Computed values

fluorinated (10-10)-oriented wurtzite ZnO, fluorine areal density 11.9×10¹⁴ cm⁻², ligand transfer F* + SiH4 → H* + SiH3F, which hands H to a top Zn atom (originally bonded to 4 F and 1 O), 1.34 nm² cell; RPBE//r²SCAN+rVV10 (remark: not checked against measurements; the surface is metastable, as it has a lower form); adsorption energy before reaction (negative if bound) 0.32 eV; reaction energy (from the separated reactants to the separated products) 0.25 eV; reaction energy (from the separated reactants to the adsorbed products, before desorption) 0.53 eV; desorption energy of the gaseous product -0.27 eV; reaction energy (from the separated reactants to the separated products, in the surface's lowest form found) -0.25 eV
unmodified TiC (100) surface, ordered monolayer of the amine C4H11N (R-NH2 → RNH2*, R = butyl), 3.57 molecules per nm², 1 per cell; rev-vdW-DF2 (remark: this kind of calculation missed its lab check; such changes were mostly too negative); change in work function on coating -1.97 eV
unsupported (0001) slab of corundum-type α-Al2O3 (space group R-3c) containing 7 cation layers, indexed on a 4.8 × 4.8 × 13.0 Å cell, 2×2 cell, bare, doped with 2 N for O and 1 O vacancy per 78 Å² cell, dopants in the second cation layer; r²SCAN+rVV10 (remark: not checked against measurements; includes a move of the O vacancy to the surface); solution energy (taking up NH3 and giving off H2O) 3.844 eV per N; change on doping in the vacuum-level step (face near the dopants minus far face) 0.90 eV
rutile germania, Al–As complex (Al_Ge–As_Ge), in its lowest form at each charge; hybrid DFT (HSE06) (remark: not checked against measurements); lowest principal value of the elastic dipole (positive if it expands the crystal) (charge 0) -4.4 eV; middle principal value of the elastic dipole (positive if it expands the crystal) (charge 0) -3.1 eV; highest principal value of the elastic dipole (positive if it expands the crystal) (charge 0) -1.5 eV
OH-terminated amorphous SiO2 (4.1 OH nm⁻²), F atom (in a molecule with no bond to the surface; bonded to Cl; accepting an H bond from O; one of 2 alike) of intact adsorbed ClF3, coverage 0.69 per nm²; PBEsol ΔSCF on r²SCAN+rVV10 geometries (remark: not checked against measurements; one small patch, and a learned potential made the glass; the surface is metastable, as it has a lower form); core-level F 1s binding-energy shift (relative to F bonded to Cl in gaseous ClF3, F-Cl 1.71 Å) -1.48 eV
V_Ga near the interface of SiO2 on polar GaN surfaces, 3.9 Å into the GaN from interface 2, the N face, (000-1), of GaN against SiO2, at a site bonded to 4 N; hybrid DFT (HSE06) (remark: one site in one model; the defect moves or rebonds away from this site); net spin moment (charge state +3) 0.00 μB; shortest distance across the vacancy, N-N (charge state +3) 1.26 Å
bare monoclinic ZrO2(-111), O atom (bonded to N, and to Zr of the surface) of intact adsorbed N2O, coverage 0.75 per nm²; r²SCAN ΔSCF on r²SCAN+rVV10 geometries (remark: its lab check passed, but had no case like this; less sure, as electrons probably drifted into a level that the hole pulls down); core-level O 1s binding energy (from the vacuum level of the adsorbate-free surface, calibrated to one measured line) 540.98 eV; core-level O 1s binding-energy shift (relative to the substrate's own line) 5.84 eV; final-state (screening) part of the O 1s shift (relative to the substrate's own line) 2.04 eV
dissociation of [Fe(C4H5O6)(H2O)4]⁺ into [Fe(C4H4O6)(H2O)3], H2O and H⁺ in water, ligand, in any protonation state: L-tartrate; ωB97M-V/SMD//B3LYP-D4 with no outer waters and a literature proton hydration energy (remark: this method missed its lab check; the method's mean absolute error on like measurements is 4.1 log units); pKa at 25 °C -0.9; standard Gibbs energy of reaction at 25 °C -4.9 kJ/mol